First-principles data

1. AlSr2BaO in No. 123: HSE06 hybrid DFT formation energy -1.12 eV per atom
2. Bi2SrS4 in No. 166: DFT-LDA formation energy -0.96 eV per atom
3. Al2MgSi2 in No. 164: PET-OMAD-S (machine-learned potential) formation energy -0.01 eV per atom
4. RbCsAu4P2 in I-4m2: r2SCAN meta-GGA formation energy -0.49 eV per atom
5. rubidium hexafluorotungstate(V) in No. 148: HSE06 hybrid DFT (remark: doubtful: the cells may be in different spin or electronic states, so their differences needn't come from the stated change) formation energy -2.73 eV per atom; vs lab value: RbWF6 (phase not stated): formation enthalpy = -2236 kJ/mol (single crystal)
6. SrAu2InSn in Imm2: PBEsol+D3 (remark: doubtful: it includes the strain energy of another functional's geometry) formation energy -0.51 eV per atom
7. Al8Zr3La in No. 156: r2SCAN meta-GGA formation energy -0.53 eV per atom
8. Ba3Hf3Sb2P4 in P-1: GGA-PBEsol formation energy -1.00 eV per atom